Computed values

Compound & Method & Remark & Energy of the quintet relative to the singlet [kJ/mol] & Energy of the triplet above the singlet [kJ/mol] \\
\hline
gaseous RuCl4 & PBE0-D3(BJ) & a ground state's spin is unsure & 6.0 & 21.1 \\